First-principles data

Task: estimate the r2SCAN+U+rVV10 result for HfTiI6 (C2/m).
Answer: shortest Hf–I bond length 2.84 angstrom and shortest Ti–I bond length 2.88 angstrom

Task: estimate the r2SCAN+rVV10 result for monoclinic Sr2VS4 (P21/m).
Answer: shortest V–S bond length 2.19 angstrom and shortest Sr–S bond length 2.99 angstrom

Task: estimate the DFT (r2SCAN) result for hexagonal Pd3Au3Ga2 (P-62m).
Answer: shortest Pd–Ga bond length 2.60 angstrom and shortest Au–Ga bond length 2.75 angstrom

Task: estimate the r2SCAN+rVV10 result for monoclinic Rb2SnSeS2 (C2/m).
Answer: shortest Sn–S bond length 2.34 angstrom, shortest Sn–Se bond length 2.46 angstrom and shortest Rb–S bond length 3.21 angstrom